SG4 predicts that the (110) surface of Ce2Ru2Al in Cmce (10.1 Å film) has a work function of 3.1 eV.
HSE06 predicts that the neutral Te vacancy (V_{Te}) (site 5 of 6) in ordered Cd0.375Zn0.625Te in Pmm2, No. 25 (32-atom cell, from the pure elements) (remark: doubtful: it includes the strain energy of another functional's geometry) has a formation energy of 2.8 eV.
HSE06 gives Cs2AgAuCl2F4 in Fmmm a formation energy of -1.6 eV/atom.
r²SCAN+D3(BJ)-ATM predicts that a (001) slab of Pt5PdCu6 intermetallic in P2/m, No. 10 (6.5 Å film) has a surface energy of 1.8 J/m2.
optPBE-vdW gives Ca3STe2 in P63/mmc, No. 194 a calculated smallest direct gap of 2.355 eV.
LDA+U predicts that Cs2CuMnI5Cl in Fmm2 (remark: doubtful: it includes the strain energy of another functional's geometry) has an energy of mixing from Cs2CuMnCl6 and Cs2CuMnI6 in the I4/mmm structure of 11.72 meV/atom.
PBEsol predicts that a (100)-cut slab of CaAu2GaAl intermetallic (about 8 Å thick, with Mg for the outermost Al) has a work function of 3.6 eV.
PET-OMat-S (machine-learned potential) predicts that the neutral Cu vacancy (V_{Cu}) (4-fold site) in La2Cu3Ga4Ge (lanthanum copper gallium germanide) in P-4m2, No. 115 (40-atom cell, from the pure elements) has a formation energy of 0.6 eV.
PBEsol gives ZrSi2C3 in Cm, No. 8 a volume of 12 Å³/atom.
PBEsol gives a neutral Cl vacancy (next to 2 Gd) in Gd2SCl4 in C2/c (28-atom cell) a net spin moment of the cell of 55 μB and a largest spin moment on one atom of 6.853 μB.
HISS predicts that a (001) slab of FeCo2 intermetallic in C2/m, No. 12 (11.9 Å film) has a density of states within about 0.2 eV of the Fermi level of 0.202 states/eV per atom, a spin polarisation near the Fermi level of 0.52 % and a largest spin moment on one atom of 3.263 μB.
LDA predicts that Mg3SSe2(100) surface in Immm, No. 71 (5.7 Å film) has an ionization energy of 4.8 eV.
MACE-MPA-0 (machine-learned potential) gives a Cu-on-Ru substitution (Cu_{Ru}) in V5RuGe2 (vanadium ruthenium germanide) in P-4m2, No. 115 (1 in 4) a substitution energy of 1.4 eV.
OFR2 predicts that BaCrS3 (barium chromium sulfide) in P63/mmc, No. 194 has a density of states within about 0.4 eV of the Fermi level of 0.626 states/eV per atom, a spin polarisation near the Fermi level of 51.46 % and a largest spin moment on one atom of 1.952 μB.
r²SCAN predicts that a (100) slab of Mg2Si (magnesium silicide) in P4/nmm, No. 129 (8.3 Å film) has a work function of 3.6 eV.
HSE06 predicts that a Sn-on-Sb substitution (Sn_{Sb}) (site 1 of 4) in Ge2Sb4SeTe7 in Cm, No. 8 (1 in 12) has a calculated gap between filled and empty levels of 0.000 eV.